Computed values

Calculations on Sn on Ga's site next to a vacancy of Ga in zinc-blende GaAs (F-43m) (charge -1, spin 1/2, about C1 symmetry, nucleus: As with 3 Ga at 2.42 to 2.45 Å, 3.65 Å from the atom with the most spin) with HSE06 (remark: probably depends on the cell's size; sensitive to the k-mesh; the isotropic part lacks core polarization; in a test radical the isotropic part was over 25% off the all-electron value) yield an arsenic-75 hyperfine tensor eigenvalue with the smallest absolute value of 97.9 MHz, an arsenic-75 hyperfine tensor eigenvalue with the middle absolute value of 99.7 MHz and an arsenic-75 hyperfine tensor eigenvalue with the largest absolute value of 152 MHz.